DFT results

RuP$_2$ (Pnnm), on the lattice of FeP2
functional: r²SCAN
calculated smallest direct gap: 1.335 eV